1. monoclinic HfSSe (space group C2/m), 2D form, layer count 3: HISS ionisation energy 6.75 eV
2. Ga$_{4}$In$_{2}$Te$_{5}$Se, neutral Se-on-Te antisite defect (site 5 of 5) in a sheet, 36-atom host supercell: LDA (remark: doubtful) ionisation energy 5.31 eV
3. Rb2AgNbS4 (space group Fddd), (010) surface, 16.9 Å film: HISS+SOC ionisation energy 5.79 eV
4. trigonal CuNaBrI (11-20) (space group P3m1), film 8.7 angstroms in thickness: BEEF-vdW ionisation energy 4.97 eV
5. orthorhombic ordered Sc$_{0.6}$Ga$_{0.2}$Al$_{0.2}$N (010) (space group Imm2), film 6.6 angstroms in thickness: vdW-DF-cx ionisation energy 3.98 eV
6. HfS2 (space group R-3m), sheet, 2 layers: r2SCAN+rVV10 ionisation energy 6.69 eV
7. monoclinic Na$_{5}$H$_{4}$F (100) (space group C2/m), film 9.7 angstroms in thickness: HISS ionisation energy 4.78 eV
8. monoclinic HgPb$_{2}$S$_{2}$I$_{2}$ (010) (space group C2/m), film 8.9 angstroms in thickness: HISS ionisation energy 6.51 eV
9. monoclinic ReTl$_{2}$Cl$_{2}$Br$_{4}$ (001) (space group C2/m), film 5.9 angstroms in thickness: HSE06 (remark: not the ground state) ionisation energy 6.76 eV
10. KBH4 (space group P42/nmc), (100) surface, 9.3 Å film: SG4 ionisation energy 6.33 eV
11. KIrF6 (space group R-3m), (11-20) surface, 7.6 Å film: HSE06 ionisation energy 8.59 eV
12. rhombohedral GeHfO$_{3}$ (11-20) (space group R3m), film 11.5 angstroms in thickness: EV93 ionisation energy 5.31 eV
13. orthorhombic CaO$_{3}$ (010) (space group Aea2), film 9.1 angstroms in thickness: HSE06 ionisation energy 6.02 eV
14. orthorhombic TiV$_{2}$O$_{5}$ (001) (space group Cmcm), film 14.6 angstroms in thickness: HSE12 ionisation energy 5.30 eV
15. monoclinic CaK$_{2}$Br$_{4}$ (100) (space group C2/m), film 18.3 angstroms in thickness: PBEsol ionisation energy 5.95 eV
16. monoclinic PtZrSSe$_{3}$ (space group Pm), 2D form, layer count 2: r2SCAN+D3(BJ)-ATM (remark: doubtful) ionisation energy 5.55 eV
17. trigonal ordered Cd$_{0.25}$Zn$_{0.75}$Se$_{0.5}$Te$_{0.5}$ (11-20) (space group P3m1), film 4.2 angstroms in thickness: r2SCAN ionisation energy 6.04 eV
18. tetragonal BeSr$_{3}$N$_{2}$O (110) (space group P4/mmm), film 10.6 angstroms in thickness: r2SCAN+rVV10 ionisation energy 2.91 eV
19. orthorhombic NbRbS$_{3}$ (010) (space group Cmc2$_{1}$), film 6.1 angstroms in thickness: r2SCAN ionisation energy 4.85 eV
20. Sr$_{2}$SbBr, (001) surface slab, thickness ≈ 10 Å, indexed as {100} in the underlying cubic cell, As substituted for the outermost Sb: PBEsol ionisation energy 3.52 eV
21. CsCuBr3 (space group I4/mmm), (100) surface, 3.7 Å film: r2SCAN ionisation energy 5.80 eV
22. monoclinic ordered Hf$_{0.8}$Ti$_{0.2}$S$_{0.2}$Se$_{1.8}$ (space group Cm), 2D form, layer count 2: optB88-vdW ionisation energy 5.68 eV
23. Be2HgZnTe4 (space group P3m1), (11-20) surface, 8.3 Å film: HSE06 ionisation energy 5.71 eV
24. avogadrite (potassium tetrafluoroborate), (100) face, film 13.0 angstroms in thickness: LDA ionisation energy 8.23 eV